First-principles data

## 4H-carborundum, rhodium dopant on a silicon site (RhSi), polytype 4H, h site of the Si sublattice, defect charge +1
HSE results
remark: from a small supercell, whose images affect the defect strongly
rhodium–carbon distance for the 3 closest carbon neighbors: 1.96 Å
longitudinal force constant ΦL(Rh–C) for the 3 C atoms nearest to Rh: 10.7 eV/Å²
interatomic distance r(Rh–C) to the 4th closest C atom: 1.99 Å
bond-stretching force constant k between Rh and its 4th closest C atom: 10.5 eV/Å²